DFT results

When Sc2TiP3 in P-3m1, #164 is calculated with PBEsol, the DOS within ~0.2 eV of E_F is 0.363 states/eV per atom. When VIr3 in Pm-3m (at 2 GPa) is calculated with SCAN, the DOS within ~0.2 eV of E_F is 0.460 states/eV per atom and the average band velocity magnitude at E_F is 5.367 10⁵ m/s. When CdGeIn2O5 in P3m1, #156 is calculated with rev-vdW-DF2, the heat of formation is -1.30 eV per atom. When RbTl2TaSe4 in I-42m, #121 is calculated with r2SCAN (remark: without LO-TO splitting), the top zone-centre optical mode is 273 cm⁻¹. We ran r²SCAN+rVV10 on HNiSe2 in Pmn21, #31 (on the lattice of HNiS2) and found that its reflectivity at 589 nm is 48.20 %, its refractive index at 589 nm is 2.590, its extinction coefficient at 589 nm is 2.667, its refractive index at 193 nm is 1.464 and its extinction coefficient at 193 nm is 1.325. When rock-salt CoO in Fm-3m is calculated with HSE06 (remark: not the ground state; doubtful: the run may have ended in a false, metastable or unconverged electronic or spin state), the net magnetization is 1.49 μB per atom. We ran HSE06 on Ba6Ni5O15 in R32, #155 (at 6 GPa) and found that its maximum spin magnetic moment on a single atom is 1.690 μ_B. When Ta3Cu2 in I4/mmm is calculated with vdW-DF3-opt1, the DOS within ~0.2 eV of E_F is 0.584 states/eV per atom.